First-principles data

According to r2SCAN+rVV10, the (110) surface of tetragonal TlSe in I4/mcm (remark: may be polar) has a γ$_{surf}$ of 0.60 J/m2.
At the r2SCAN+U level, the (10-14) surface of NiTiO3 in R3c shows a γ$_{surf}$ of 1.53 J/m2.
According to DFT (r2SCAN), the (110) surface plane of Zn$_4$Se$_3$S in P$\bar{4}$3m has a γ$_{surf}$ of 0.45 J/m2.
According to DFT (r2SCAN), the (10$\bar{1}$0) surface plane of Sr$_3$Au$_2$ intermetallic in R$\bar{3}$ has a γ$_{surf}$ of 0.52 J/m2.
According to r2SCAN+rVV10, the (10$\bar{1}$2) surface plane of SrIn$_2$ intermetallic in P6$_3$/mmc has a γ$_{surf}$ of 0.83 J/m2.
According to r2SCAN+rVV10, the (120) surface of V5Cr in Cmmm has a γ$_{surf}$ of 2.96 J/m2.
According to DFT (r2SCAN), the (110) surface plane of B20 RuSi has a γ$_{surf}$ of 2.38 J/m2.
According to DFT (r2SCAN), the (20$\bar{2}$1) surface plane of Ca$_5$CuSi$_3$ (calcium copper silicide) in P6$_3$/mcm (remark: perhaps lowered by a distortion) has a γ$_{surf}$ of 0.45 J/m2.
At the DFT (r2SCAN) level, the (20$\bar{2}$1) surface plane of Zr$_3$In intermetallic in P6$_3$/mmc shows a γ$_{surf}$ of 1.65 J/m2.
At the DFT (r2SCAN) level, the (101) surface plane of Au$_8$GeS$_6$ in Pna2$_1$ (remark: perhaps lowered by a distortion) shows a γ$_{surf}$ of 0.32 J/m2.
At the r2SCAN+U level, the (110) surface plane of RbCuO$_2$ (rubidium copper oxide) in Cmcm shows a γ$_{surf}$ of 0.21 J/m2.
According to r2SCAN+rVV10, the (20$\bar{1}$) surface plane of Zn$_2$Sn$_2$SbAs$_3$ in C2 (remark: may be polar) has a γ$_{surf}$ of 0.83 J/m2.
At the DFT (r2SCAN) level, the (110) surface plane of Cd$_6$PtO$_8$ (cadmium platinum oxide) in Fm$\bar{3}$m shows a γ$_{surf}$ of 1.51 J/m2.
At the DFT (r2SCAN) level, the (110) surface plane of zinc-blende CuBr shows a γ$_{surf}$ of 0.09 J/m2.
At the DFT (r2SCAN) level, the (111) surface plane of MnAu$_5$ intermetallic in Pmmn shows a γ$_{surf}$ of 1.12 J/m2.
At the r2SCAN+rVV10 level, the (01-12) surface of KBO2 in R-3c shows a γ$_{surf}$ of 0.42 J/m2.
At the r2SCAN+rVV10 level, the (20$\bar{1}$) surface plane of Sr$_3$CaTi$_4$O$_{12}$ (strontium calcium titanium oxide) in C2 shows a γ$_{surf}$ of 1.41 J/m2.
According to r2SCAN+rVV10, the (111) surface of In4As3Te in I-42m has a γ$_{surf}$ of 0.46 J/m2.
At the DFT (r2SCAN) level, the (010) surface of Ca3PdSi3 in Cmcm shows a γ$_{surf}$ of 0.89 J/m2.
At the DFT (r2SCAN) level, the (013) surface of Sc2SeS2 in Fddd shows a γ$_{surf}$ of 0.52 J/m2.
At the r2SCAN+rVV10 level, the (121) surface plane of perovskite BaHfS$_3$ shows a γ$_{surf}$ of 0.84 J/m2.
At the DFT (r2SCAN) level, the (210) surface of BaH(OH) in P4/nmm shows a γ$_{surf}$ of 0.44 J/m2.
At the DFT (r2SCAN) level, the (111) surface of Na2Ti2O5 in C2/m shows a γ$_{surf}$ of 0.63 J/m2.
According to DFT (r2SCAN), the (101) surface plane of Li$_2$MnSiS$_4$ in I$\bar{4}$ (remark: may be polar) has a γ$_{surf}$ of 0.60 J/m2.
At the DFT (r2SCAN) level, the (100) surface plane of Zr$_3$O$_3$N$_2$ in Cmcm shows a γ$_{surf}$ of 1.21 J/m2.
At the r2SCAN+rVV10 level, the (120) surface plane of NaAsS$_2$ in P2$_1$/c shows a γ$_{surf}$ of 0.30 J/m2.
At the r2SCAN+rVV10 level, the (11-23) surface of CaRh3Ge7 in R-3c shows a γ$_{surf}$ of 1.29 J/m2.
At the DFT (r2SCAN) level, the (112) surface plane of Sr$_2$PtAs$_2$ (strontium platinum arsenide) in Immm shows a γ$_{surf}$ of 0.72 J/m2.
At the DFT (r2SCAN) level, the (010) surface plane of ScZr$_2$N$_2$ (scandium zirconium nitride) in Immm shows a γ$_{surf}$ of 1.59 J/m2.
According to DFT (r2SCAN), the (100) surface plane of InV$_2$O$_5$ (indium vanadium oxide) in Cmcm has a γ$_{surf}$ of 1.08 J/m2.
According to r2SCAN+rVV10, the (001) surface plane of InTi$_3$Se$_6$ (indium titanium selenide) in Cm has a γ$_{surf}$ of 0.19 J/m2.
At the r2SCAN+rVV10 level, the (111) surface plane of TiTe$_4$ (titanium telluride) in P4/mcc shows a γ$_{surf}$ of 0.38 J/m2.